Simulation summary

One impact of a neutral 25 eV Kr atom on single layer of MoS2 (incident along the normal, on a line that passes 1.44 Å from S at the top and 1.89 Å from S at the top, slab at 0 K, depths below the host's highest atom, negative above it) was studied in r2SCAN molecular dynamics (remark: one trajectory, not a mean), where its total kinetic energy of the slab atoms after 395.8 fs equals 5.62 eV. One impact of a neutral 25 eV He atom on clean W(100) surface (incident along the normal, on a line that passes 1.45 Å from W at the top and 1.35 Å from W 1.5 Å below the top, slab at 0 K, depths below the host's highest atom, negative above it) was studied in r2SCAN molecular dynamics (remark: the total energy wasn't well conserved; one trajectory, not a mean), where its total kinetic energy of the slab atoms after 12.1 fs equals 0.05 eV, its total kinetic energy of the slab atoms after 14.4 fs equals 0.11 eV, its total kinetic energy of the slab atoms after 25.6 fs equals 0.90 eV, its total kinetic energy of the slab atoms after 56.6 fs equals 3.80 eV, its total kinetic energy of the slab atoms after 134.8 fs equals 8.28 eV and its total kinetic energy of the slab atoms after 258.9 fs equals 6.51 eV. One impact of a neutral 35 eV Ar atom on β-Si3N4(0001) (clean, reconstructed surface) (incident along the normal, aimed at a point 0.1 Å from the highest atom, which is N, on a line that passes 0.10 Å from N at the top and 1.47 Å from Si 0.6 Å below the top, slab at 0 K, depths below the host's highest atom, negative above it) was studied in r2SCAN molecular dynamics (remark: one trajectory, not a mean), where its total kinetic energy of the slab atoms after 1 fs equals 0.00 eV, its total kinetic energy of the slab atoms after 6 fs equals 0.00 eV, its total kinetic energy of the slab atoms after 11 fs equals 0.06 eV, its total kinetic energy of the slab atoms after 16.1 fs equals 1.51 eV, its total kinetic energy of the slab atoms after 17.2 fs equals 2.33 eV and its total kinetic energy of the slab atoms after 23.2 fs equals 8.26 eV. One impact of a neutral 50 eV Ar atom on adsorbate-free MgO(100) (incident along the normal, aimed at a point 0.1 Å from the highest atom, which is O, on a line that passes 0.09 Å from O at the top and 0.10 Å from Mg 2.1 Å below the top, slab at 0 K, depths below the host's highest atom, negative above it) was studied in r2SCAN molecular dynamics (remark: one trajectory, not a mean), where its total kinetic energy of the slab atoms after 362.2 fs equals 12.11 eV. Within r2SCAN molecular dynamics, one impact of a neutral 25 eV Ne atom on bare Si(100), with buckled dimers (p(2×2)) (incident along the normal, on a line that passes 1.79 Å from Si at the top and 0.84 Å from Si 1.4 Å below the top, slab at 0 K, depths below the host's highest atom, negative above it) (remark: one trajectory, not a mean) is found to have a total kinetic energy of the slab atoms after 0.8 fs of 0.00 eV, a total kinetic energy of the slab atoms after 5.1 fs of 0.00 eV, a total kinetic energy of the slab atoms after 9.3 fs of 0.01 eV, a total kinetic energy of the slab atoms after 13.6 fs of 0.05 eV, a total kinetic energy of the slab atoms after 18.1 fs of 0.28 eV and a total kinetic energy of the slab atoms after 22.9 fs of 1.25 eV. One impact of a neutral 25 eV Ar atom on α-quartz SiO2(0001) bearing 9.7 nm⁻² geminal silanols, OH-to-F exchanged at 9.7 nm⁻² (incident along the normal, on a line that passes 1.19 Å from F 1.3 Å above the top and 1.39 Å from Si at the top, slab at 0 K, depths below the host's highest atom, negative above it) was studied in r2SCAN molecular dynamics (remark: one trajectory, not a mean), where its total kinetic energy of the slab atoms after 282.9 fs equals 6.46 eV.